harmonic transition-state theory on r2SCAN+rVV10//rev-vdW-DF2 predicts that c-[C(C(CH)(CH₃))CHCHC(CH₃)CHCH]* → c-[C(C(CH)(CH₃))CHCHC(CH₂)CHCH]* + H* on Ru(101̄1) (remark: the same calculation in rev-vdW-DF2 missed its lab check on barriers) has a log10 of the forward rate constant in s⁻¹ at 200 °C of 13.0, a log10 of the forward rate constant in s⁻¹ at 300 °C of 13.1, a log10 of the forward rate constant in s⁻¹ at 400 °C of 13.1 and a common logarithm of the rate constant of the back reaction in s⁻¹ per site, at 300 °C and unit coverages of 6.0.

harmonic transition-state theory on r2SCAN+rVV10//rev-vdW-DF2 predicts that the reaction MoCp(CO)2(NO)* + O* → Mo(cyclo[CCHCHCHCH])(CO)2(NO)* + OH* on Mo(110) (remark: the same calculation in rev-vdW-DF2 missed its lab check on barriers; a much lower path may exist; further bonds break past the saddle) has a lg(kf/s⁻¹) at 200 °C, site-normalised, unit coverages of -14.1, a lg(kf/s⁻¹) at 300 °C, site-normalised, unit coverages of -9.2 and a lg(kf/s⁻¹) at 400 °C, site-normalised, unit coverages of -5.8.